Calculated properties

Calculations on 0.5 µm of Ga4As3P, doped to 1e15 cm⁻³ with golden-rule ionisation rates on PBE orbitals with energies matched to HSE06 yield an electrons' ionisation threshold of 3.24 eV. Calculations on tungsten–10% rhenium alloy with no applied strain with PBE in a virtual crystal (remark: counted from the easy core) yield an energy of the hard core of 120 meV per b. Calculations on K1 S2 Tm1 (space group R-3m, no. 166) with hybrid DFT (HSE06) (remark: 4f levels left out) yield a theoretical band gap of 3.24 eV. Calculations on Cr3Si-type V3Pt with DFT-PBE yield a magnetic moment of 0.00 μB/atom. Calculations on F6 Hf1 Na2 (space group P-1, no. 2) (element: F, temperature: 800, vacancies: 0) with PET-MAD, by classical dynamics (remark: an upper limit, from simulated cells that differ widely) yield a log10 of F's tracer diffusion coefficient (or its upper limit) at 800 K in the perfect crystal, in dynamics under a universal potential of -6.12 cm²/s and a log10 of F's ionic conductivity (or its upper limit) at 800 K in the perfect crystal, in dynamics under a universal potential of -1.09 S/cm. Calculations on the B-doped Au Σ11(113) grain boundary with our DFT code (PBE) yield a boundary energy of -0.003 J/m², a work of separation of 1.56 J/m², a segregation energy of the least bound solute of -0.250 eV and a boundary expansion of 0.251 Å. With r²SCAN+rVV10, we obtain for chalcopyrite BeSnAs2 (space group I-42d, no. 122) a volume of 22.0 Å³/atom. Calculations on H–Si–NH–Si(O)(O)–F dimers at −1% strain with Quantum ESPRESSO (PBE, equivalent core) yield a O 1s shift of 0.06 eV and a Si 2p shift of the right atom of 4.22 eV.